DFT results

| Compound | Symmetry | Case | Functional | Remark | Work function φ [eV] | measured |
|---|---|---|---|---|---|---|
| zinc-blende GaBi | F-43m | (110) surface, 13.4 Å film | RPBE | - | 3.91 | - |
| theta-tantalum nitride | - | (11-20) slab, 8.9 Å slab | PBE | - | 4.45 | TaN (phase not stated): work function 4.3 eV (film, approximate, gate metal) |
| SnTiSSe3 | Pm, no. 6 | two-dimensional structure, 1L | LDA | doubtful | 6.13 | - |
| ordered W0.6Mo0.4 | C2/m, no. 12 | (100) slab, 6.5 Å slab | r²SCAN | - | 4.39 | - |
| Ag (silver) | - | (0001) surface slab, film thickness ~7 Å | RPBE | - | 4.38 | - |
| Hf4SeS3Te4 | - | sheet | r²SCAN | - | 4.66 | - |
| Ru-Rh compound RuRh | R-3m, no. 166 | (11-20) slab, 4.0 Å slab | PW91 | - | 4.50 | - |
| PdSi (palladium monosilicide) | P4/nmm, no. 129 | (110) slab, 9.6 Å slab | PBE | - | 4.81 | - |
| Au (gold) | - | (111) surface slab, ~13 Å thick, outermost Au replaced by W | r²SCAN | doubtful | 5.31 | - |
| Fe2CoNi | P4/mmm | (110) surface, 6.0 Å film | r²SCAN | - | 4.90 | - |
| β-brass (ZnCu) | Pm-3m, no. 221 | (110) slab, 10.3 Å slab | PBEsol | - | 4.78 | - |
| hafnium nitride Hf4N3 | I4/mmm, no. 139 | (100) slab, 11.2 Å slab | PBEsol | - | 2.85 | - |